Calculated properties

## Al2STe2 [Imm2, #44]
PET-OMAD-S (machine-learned potential) results
cell volume per atom: 28.2 Å³ per atom

## B2 CuPd [Pm-3m, #221], at 8 GPa
GGA-PBEsol results
remark: without LO-TO splitting
highest phonon wavenumber at q = 0 (without LO–TO splitting): 242 1/cm

## Ru3WTa4 [P4/mmm, #123]
GGA-PBEsol results
bulk modulus: 269 GPa

## GaAl2BaSi [I4mm, #107]
LDA+U results
density of states within about 0.2 eV of the Fermi energy: 0.436 states/eV per atom

## zinc-blende AlP [F-43m], +1% biaxial strain in the (110) plane
r2SCANh results
theoretical E_gap: 2.33 eV
experiment: unstrained AlP (adamantine, F-43m): band gap 2.41 eV (300 K)

## ordered Hg0.75Zn0.25Se [I-42m, #121]
r2SCAN meta-GGA results
cell volume per atom: 27.6 Å³ per atom

## In2Rh [P4/mmm, #123]
BEEF-vdW results
bulk modulus: 84 GPa

## Al3Au5CoZr3 [Imm2, #44]
r2SCAN+rVV10 results
cell volume per atom: 17.1 Å³ per atom

## Zn3Cd4S6Se [R3m, #160]
HSE06 hybrid DFT results
heat of formation: -0.82 eV per atom

## RuLaSrBaO6 [R3, #146], ε_[11-20] = +3%, uniaxial
HSE06 hybrid DFT results
remark: not the ground state
theoretical E_gap: 2.26 eV

## NbCuB [P-62m]
GGA-PBEsol results
cell volume per atom: 11.2 Å³ per atom

## ZrZnIn2 [P4/mmm]
HSE06 hybrid DFT results
density of states within about 0.4 eV of the Fermi energy: 0.227 states/eV per atom
highest Gamma-point phonon wavenumber of the calculated cell: 230.0 1/cm